Computed values

B2TiZr (No. 31); r2SCAN meta-GGA; enthalpy of formation: -0.77 eV/atom
double perovskite CoO6RuY2; r²SCAN+U; enthalpy of formation: -2.63 eV/atom
O6Th2U (No. 164); r²SCAN+U; enthalpy of formation: -4.08 eV/atom
Bi2FeLiS5 (No. 12); r2SCAN meta-GGA; enthalpy of formation: -0.59 eV/atom